Calculated properties

ωB97X-D3(BJ) predicts that the abstraction WCl6(g) + H(g) → WCl5(g) + HCl(g) has a W–Cl bond distance (reacting bond, first reactant) of 2.27 Å, a MBO(W–Cl) for the reacting bond in the first reactant of 1.17 and a Hirshfeld charge q_W in reactant 1 of 0.57 e.
ωB97X-D3(BJ) predicts that the transition state of the gas-phase protolysis WCl6 + HI → WCl5I + HCl (singlet path) has a length of the breaking W–Cl bond of 2.56 Å, a MBO(W–Cl) for the breaking bond of 0.69, a length of the breaking H–I bond of 1.73 Å, a MBO(H–I) for the breaking bond of 0.68, a bond-forming W···I distance of 2.89 Å and a BO_Mayer(W–I) of the forming bond of 0.68.
PBE0-D3(BJ) gives gaseous WOCl4 a bond length between the central W atom and the ligand Cl atom of 2.282 Å, a bond length between the central W atom and the ligand O atom of 1.661 Å, a q_IAO(W) of the central atom of 1.54 e and a q(W) from Bader analysis, central atom of 2.67 e.
ωB97X-D3(BJ) predicts that the gas-phase reaction between WOCl4 and SiF2 yielding the insertion product WO(SiClF2)Cl3 has a W–Cl bond distance (reacting bond, first reactant) of 2.28 Å, a MBO(W–Cl) for the reacting bond in the first reactant of 1.10 and a Hirshfeld charge q_W in reactant 1 of 0.69 e.
PBE0-D3(BJ) predicts that gaseous WCl(NMe2)5 has a W-L bond length (L bound through Cl) of 2.477 Å, a shortest W-N bond length (center to ligand) of 1.969 Å, a longest tungsten-nitrogen distance from centre to ligand of 2.006 Å, a q_IAO of the central W of 1.58 e and a q(W) of the central atom from Bader analysis of 2.71 e.
ωB97X-D3(BJ) predicts that the reactant complex of the gas-phase reaction WCl5 + Si(OH)2(OSiH3)2 → W(OSi(OH)(OSiH3)2)Cl4 + HCl (doublet; second reactant: a molecular model of a geminal silanol; surface modeled: silica) has a W–Cl separation for the bond that undergoes scission in the reaction of 2.31 Å, a MBO of the W–Cl bond that breaks in the reaction of 1.07, a H–O separation for the bond that undergoes scission in the reaction of 0.97 Å, a MBO of the H–O bond that breaks in the reaction of 0.89, a r_W–O (bond formed during the reaction) of 2.18 Å and a W-O Mayer bond order (bond formed by the reaction) of 0.39.
ωB97X-D3(BJ) predicts that the saddle point for the gas-phase WO2Cl2 + H → WO2Cl + HCl abstraction reaction (along the doublet reaction coordinate) has a length of the breaking W–Cl bond of 2.58 Å, a MBO(W–Cl) for the breaking bond of 0.50, a bond-forming H···Cl distance of 1.39 Å and a BO_Mayer(H–Cl) of the forming bond of 0.69.
ωB97X-D3(BJ) gives the transition state of the gas-phase silylation WCl5 + Si2H6 → W(SiH3)Cl4 + SiH3Cl (doublet path) a length of the breaking W–Cl bond of 2.57 Å, a MBO(W–Cl) for the breaking bond of 0.50, a length of the breaking Si–Si bond of 2.53 Å, a Mayer BO (Si-Si, breaking) of 0.60, a bond-forming W···Si distance of 2.59 Å and a BO_Mayer(W–Si) of the forming bond of 0.69.
ωB97X-D3(BJ) gives an intermediate of the gas-phase reaction WCl5 + Si(OCH3)(OSiH3)3 → W(OSi(OSiH3)3)Cl4 + CH3Cl (doublet, whose only reacting bonds are the old W-Cl and the new W-O; second reactant: a molecular model of a methoxy group; surface modeled: silica) a W–Cl separation for the bond that undergoes scission in the reaction of 2.28 Å, a MBO of the W–Cl bond that breaks in the reaction of 1.13, a C–O separation for the bond that undergoes scission in the reaction of 3.17 Å, a MBO of the C–O bond that breaks in the reaction of 0.00, a r_W–O (bond formed during the reaction) of 1.81 Å and a W-O Mayer bond order (bond formed by the reaction) of 1.27.
PBE0-D3(BJ) predicts that gaseous WCl4 has a W-L bond length (L bound through Cl) of 2.237 Å, a q_IAO of the central W of 1.14 e and a q(W) of the central atom from Bader analysis of 1.99 e.
ωB97X-D3(BJ) predicts that the transition state for the gas-phase protolysis reaction WCl5 + CH3OH → W(CH3O)Cl4 + HCl (along the doublet reaction coordinate) has a length of the breaking W–Cl bond of 2.61 Å, a MBO(W–Cl) for the breaking bond of 0.49, a length of the breaking H–O bond of 1.35 Å, a MBO(H–O) for the breaking bond of 0.27, a bond-forming W···O distance of 1.96 Å and a BO_Mayer(W–O) of the forming bond of 0.83.
ωB97X-D3(BJ) gives the formation of W(N(CH3)2)Cl5 and SiH3Cl from WCl6 and SiH3N(CH3)2 by gas-phase ligand exchange a W–Cl bond distance (reacting bond, first reactant) of 2.27 Å, a MBO(W–Cl) for the reacting bond in the first reactant of 1.17, a Hirshfeld charge q_W in reactant 1 of 0.57 e, a r(Si-N) for the reacting bond of reactant 2 of 1.72 Å, a Si–N Mayer bond order in the second reactant (reacting bond) of 1.11 and a Si Hirshfeld charge (reactant 2) of 0.34 e.